Q: What does SevenNet-l3i5 (machine-learned potential) give for AlSc3Te6 [R-3]?
A: The arithmetic mean of the Voigt and Reuss shear moduli is 19.21 GPa, the E_Hill is 49.12 GPa, the stiffness matrix element C11 is 61.21 GPa, the stiffness matrix element C12 is 23.34 GPa, the stiffness matrix element C13 is 26.17 GPa and the stiffness matrix element C33 is 58.78 GPa.

Task: estimate the PBEsol result for Fe2BiSbO8 [Immm] (remark: not the ground state; doubtful).
Answer: arithmetic mean of the Voigt and Reuss shear moduli 70.75 GPa, E_Hill 183.9 GPa, highest Γ-point phonon frequency of the simulation cell 651.4 cm-1, FeBiO4–FeSbO4 mixing energy (Cmmm endmembers as reference) 6.229 meV per atom, ν_VRH 0.299 and longitudinal wave velocity of the polycrystalline aggregate 5.919 km/s

Task: estimate the MACE-MPA-0+D3(BJ) (machine-learned potential) result for Al8Ru3FeTi4 [P-43m].
Answer: arithmetic mean of the Voigt and Reuss shear moduli 43.05 GPa, E_Hill 119.7 GPa, highest Γ-point phonon frequency of the simulation cell 419.4 cm-1, TiRuAl2–TiFeAl2 mixing energy (F-43m endmembers as reference) -1.374 meV per atom and ν_VRH 0.391

Q: What does PBEsol give for BiCuSe2 [Pnma]?
A: The arithmetic mean of the Voigt and Reuss shear moduli is 19.50 GPa, the E_Hill is 52.07 GPa and the ν_VRH is 0.335.

Task: estimate the PET-MAD-S 1.6 (machine-learned potential) result for NbSnPb [Cc].
Answer: arithmetic mean of the Voigt and Reuss shear moduli 45.52 GPa, E_Hill 116.1 GPa, highest Γ-point phonon frequency of the simulation cell 223.7 cm-1, NbSn2–NbPb2 mixing energy (Fddd endmembers as reference) 2.289 meV per atom, ν_VRH 0.275 and longitudinal wave velocity of the polycrystalline aggregate 3.849 km/s

Task: estimate the rev-vdW-DF2 result for PbAl2Br6 [R3].
Answer: arithmetic mean of the Voigt and Reuss shear moduli 5.29 GPa, E_Hill 13.57 GPa, stiffness matrix element C11 21.98 GPa, stiffness matrix element C12 6.93 GPa, stiffness matrix element C13 4.20 GPa and stiffness matrix element C33 19.87 GPa

Q: What does PET-OMAD-S (machine-learned potential) give for Ag5CuLa2Sr [Amm2] (remark: doubtful: it relaxed to a cell whose proportions differ from the given one's by over 8%)?
A: The arithmetic mean of the Voigt and Reuss shear moduli is 18.12 GPa, the E_Hill is 48.67 GPa, the highest Γ-point phonon frequency of the simulation cell is 149.5 cm-1, the SrLa2Cu6–SrLa2Ag6 mixing energy (P6/mmm endmembers as reference) is 6.630 meV per atom, the ν_VRH is 0.343 and the longitudinal wave velocity of the polycrystalline aggregate is 3.138 km/s.

Q: What does PET-OMat-S (machine-learned potential) give for CuCo7 [R-3m]?
A: The arithmetic mean of the Voigt and Reuss shear moduli is 89.36 GPa, the E_Hill is 229.0 GPa, the stiffness matrix element C11 is 328.6 GPa, the stiffness matrix element C12 is 115.8 GPa, the stiffness matrix element C13 is 84.60 GPa and the stiffness matrix element C33 is 345.1 GPa.

Q: What does r2SCAN give for chalcopyrite CdGeP2?
A: The arithmetic mean of the Voigt and Reuss shear moduli is 39.22 GPa, the E_Hill is 100.1 GPa, the stiffness matrix element C11 is 113.4 GPa, the stiffness matrix element C12 is 53.94 GPa, the stiffness matrix element C13 is 58.57 GPa and the stiffness matrix element C33 is 100.6 GPa.

Q: What does PET-OMat-S (machine-learned potential) give for Fe9WVTi [R3m]?
A: The arithmetic mean of the Voigt and Reuss shear moduli is 42.27 GPa, the E_Hill is 114.8 GPa, the stiffness matrix element C11 is 218.1 GPa, the stiffness matrix element C12 is 157.6 GPa, the stiffness matrix element C13 is 52.42 GPa and the stiffness matrix element C33 is 260.0 GPa.

Q: What does MACE-MPA-0 (machine-learned potential) give for Mn4CoCu7Al4 [P-43m]?
A: The arithmetic mean of the Voigt and Reuss shear moduli is 52.19 GPa, the E_Hill is 137.2 GPa, the highest Γ-point phonon frequency of the simulation cell is 295.2 cm-1, the MnCo2Al–MnCu2Al mixing energy (Fm-3m endmembers as reference) is 5.555 meV per atom and the ν_VRH is 0.315.

Task: estimate the MACE-MPA-0 (machine-learned potential) result for V9Te2Se6 [P1].
Answer: arithmetic mean of the Voigt and Reuss shear moduli 32.66 GPa, E_Hill 82.46 GPa, highest Γ-point phonon frequency of the simulation cell 233.0 cm-1, V9Se8–V9Te8 mixing energy (P1 endmembers as reference) 13.82 meV per atom, ν_VRH 0.263 and longitudinal wave velocity of the polycrystalline aggregate 4.006 km/s

Q: What does PBEsol give for Ba3STeSe [P2/m]?
A: The arithmetic mean of the Voigt and Reuss shear moduli is 21.89 GPa, the E_Hill is 55.20 GPa, the ν_VRH is 0.261, the longitudinal wave velocity of the polycrystalline aggregate is 3.698 km/s, the vt (polycrystal) is 2.103 km/s and the elastic Debye temperature θD is 210.0 K.

Q: What does PET-MAD-S 1.6+D3(BJ) (machine-learned potential) give for Zn4Au4Sr3Ba3As8 [C2/m]?
A: The arithmetic mean of the Voigt and Reuss shear moduli is 31.68 GPa, the E_Hill is 80.48 GPa, the highest Γ-point phonon frequency of the simulation cell is 208.1 cm-1, the Ba3Au2Zn2As4–Sr3Au2Zn2As4 mixing energy (P-3m1 endmembers as reference) is 8.165 meV per atom, the ν_VRH is 0.270 and the longitudinal wave velocity of the polycrystalline aggregate is 3.761 km/s.

Q: What does PET-OMat-S (machine-learned potential) give for FeCo3Ni4 [R3m]?
A: The arithmetic mean of the Voigt and Reuss shear moduli is 81.18 GPa, the E_Hill is 211.6 GPa, the stiffness matrix element C11 is 328.6 GPa, the stiffness matrix element C12 is 131.0 GPa, the stiffness matrix element C13 is 85.06 GPa and the stiffness matrix element C33 is 351.4 GPa.

Task: estimate the PET-MAD-S 1.6 (machine-learned potential) result for Ga2SeTe2 [Cc].
Answer: arithmetic mean of the Voigt and Reuss shear moduli 18.73 GPa, E_Hill 45.49 GPa, ν_VRH 0.214, longitudinal wave velocity of the polycrystalline aggregate 3.139 km/s, vt (polycrystal) 1.893 km/s and elastic Debye temperature θD 200.4 K

Q: What does PET-OMat-S (machine-learned potential) give for CsLiCdTe2 [I-4m2]?
A: The arithmetic mean of the Voigt and Reuss shear moduli is 9.24 GPa, the E_Hill is 23.36 GPa, the stiffness matrix element C11 is 37.57 GPa, the stiffness matrix element C12 is 6.54 GPa, the stiffness matrix element C13 is 9.87 GPa and the stiffness matrix element C33 is 23.46 GPa.

Q: What does PET-OMAD-S (machine-learned potential) give for Na2PbGeCl6 [R3]?
A: The arithmetic mean of the Voigt and Reuss shear moduli is 6.44 GPa, the E_Hill is 17.13 GPa, the stiffness matrix element C11 is 23.88 GPa, the stiffness matrix element C12 is 12.46 GPa, the stiffness matrix element C13 is 13.56 GPa and the stiffness matrix element C33 is 23.87 GPa.

Q: What does PBEsol give for Al3Ga2As2Sb3 [R3m]?
A: The arithmetic mean of the Voigt and Reuss shear moduli is 31.33 GPa, the E_Hill is 79.65 GPa, the stiffness matrix element C11 is 103.1 GPa, the stiffness matrix element C12 is 38.57 GPa, the stiffness matrix element C13 is 30.78 GPa and the stiffness matrix element C33 is 115.7 GPa.

Q: What does PET-OMat-S (machine-learned potential) give for ZnGa2Se3Te [C2]?
A: The arithmetic mean of the Voigt and Reuss shear moduli is 22.60 GPa, the E_Hill is 55.71 GPa, the highest Γ-point phonon frequency of the simulation cell is 235.2 cm-1, the ν_VRH is 0.233, the longitudinal wave velocity of the polycrystalline aggregate is 3.586 km/s and the vt (polycrystal) is 2.116 km/s.

Task: estimate the PET-OMat-S (machine-learned potential) result for Ni2AgIn2 [P-3m1].
Answer: arithmetic mean of the Voigt and Reuss shear moduli 29.41 GPa, E_Hill 79.96 GPa, stiffness matrix element C11 133.1 GPa, stiffness matrix element C12 87.97 GPa, stiffness matrix element C13 58.37 GPa and stiffness matrix element C33 177.9 GPa

Q: What does PET-OMat-S (machine-learned potential) give for ReRb2Br6 [Fm-3m] (remark: not the ground state)?
A: The arithmetic mean of the Voigt and Reuss shear moduli is 4.52 GPa, the E_Hill is 11.74 GPa, the stiffness matrix element C11 is 14.23 GPa, the stiffness matrix element C12 is 7.42 GPa, the stiffness matrix element C44 is 5.47 GPa and the ν_VRH is 0.298.

Task: estimate the PET-OMAD-S (machine-learned potential) result for Al2AgAu2La [P-3m1].
Answer: arithmetic mean of the Voigt and Reuss shear moduli 35.08 GPa, E_Hill 93.37 GPa, stiffness matrix element C11 161.5 GPa, stiffness matrix element C12 80.84 GPa, stiffness matrix element C13 63.22 GPa and stiffness matrix element C33 112.1 GPa

Task: estimate the PBEsol result for SrCu2SiS4 [I-42m].
Answer: arithmetic mean of the Voigt and Reuss shear moduli 21.72 GPa, E_Hill 58.71 GPa, stiffness matrix element C11 118.3 GPa, stiffness matrix element C12 77.88 GPa and stiffness matrix element C13 58.37 GPa